{"compound": "CSi₃O₈", "space_group": "C2/m, #12", "method": "r2SCAN meta-GGA", "formation energy from the elements [eV atom⁻¹]": -1.9}
{"compound": "AgIn", "space_group": "P4/mmm", "system": "+1% biaxial strain in the (100) plane, other dimensions held", "method": "GGA-PBE", "remark": "without LO-TO splitting", "maximum zone-center phonon frequency (no LO-TO splitting) [1/cm]": 117}